Compound & System & Theory & Remark & Assigned motion's contribution to the vibrational band [%] \\
\hline
α-quartz SiO₂(0001) with 9.7 geminal SiOH/nm² & band of the bend of OH bonded to Si (mixed with the symmetric Si-O stretch of OH bonded to Si; the lower in wavenumber of 2 such; one mode per cell) at the reacting site after the step O-H* + HfCl4 → O-HfCl3* + HCl, lateral cell size 1.4 nm² & r2SCAN+rVV10 & the product may have lower forms; less sure, as it couples to atoms that were held & 43 \\
adsorbate-free Si(001)-(2x1) & band of the bend of OH bonded to Si (mixed with the Si-O stretch of OH bonded to Si; one mode per cell) at the reacting site after the step H2O(g) → OH* + H* (at the two atoms of one dimer (bare Si and bare Ge)), lateral cell size 2.4 nm² & r2SCAN+rVV10 & the product may have lower forms & 44 \\
hydroxylated monoclinic HfO2(-111), with 2.3 terminal OH and 2.3 bridging OH per nm² & band of the Hf-O stretch of OH bonded to two Hf (mixed with the antisymmetric Hf-O stretch of O bonded to four Hf; antisymmetric Hf-O stretch of O bonded to C and two Hf; one mode per cell) at the reacting site after the step O-H* + Hf(OMe)4 → O-Hf(OMe)3* + MeOH, 1.3 nm² cell & r2SCAN+rVV10 & the product may have lower forms; less sure, as it couples to atoms that were held & 43 \\
clean Mo(110) & band of the skeletal bend at O bonded to Al, C and two Mo (mixed with the rock of CH3 bonded to C; one mode per cell) at the reacting site after the step AlMe2(OiPr) → AlMe(OiPr)* + Me*, lateral cell size 1.1 nm² & r2SCAN+rVV10 & the product may have lower forms & 32 \\
β-Si3N4(0001) with 6.0 NH2 and 6.0 NH per nm² & band of the bend of CH bonded to two C and Hf (mixed with the C-C stretch of CH bonded to two C and Hf; C-C stretch of CH3 bonded to C; the highest in wavenumber of 5 such; one mode per cell) at the reacting site after the step N-H* + Hf(MeCp)2Me(OMe) → N-Hf(MeCp)2(OMe)* + CH4, 1.5 nm² cell & r2SCAN+rVV10 & the product may have lower forms & 40 \\